Calculations on bis(acetylacetonato)dicarbonylruthenium adsorbed on a full inhibitor layer of (dimethylamino)trimethylsilane (bound by SiMe3(NMe2) + H* → SiC3H9* + C2H7N; 0.7 per nm²) on amorphous SiO2 with a methylated surface, used as a model of SiOCH, having 2.8 Si-CH3 and 1.4 OH per square nanometer (supercell area 1.45 nm², p_gas = 10 Pa) with transition-state theory on ωB97M-V//r²SCAN+rVV10 (remark: not checked against measurements; one patch of a glass that a learned potential made; the slab may have a lower form; with estimated vibrations) yield a log10 θ_mol,eq (fractional, non-reactive) at 250 °C of -5.6.